1. GeSe2 in non-crystalline form, reaction Se-Se + CH3OH → Se-OCH3 + H-Se of one molecule with one Se-Se bond, at one 2.35 Å bond picked as typical, with the attacked Se bonded to 1 Se and 1 Ge, and the leaving Se to 1 Se and 1 Ge at an angle of 100° to the bond, with the molecule beside it, before it reacts: r2SCAN+rVV10 (remark: a learned potential made the glass) separation between the attacked Se and the departing Se 2.35 Å, distance between the attacked Se and the O of the molecule 4.20 Å, O–H distance (O from the molecule, H the transferred atom) 0.98 Å, distance of the transferred hydrogen atom from the leaving selenium atom 3.90 Å